| Crystal | Symmetry | Theory | GaP–InP mixing energy (P63mc endmembers as reference) [meV/atom] |
|---|---|---|---|
| InGa2P3 | Cmc21 | PET-OMAD-S (machine-learned potential) | 4.032 |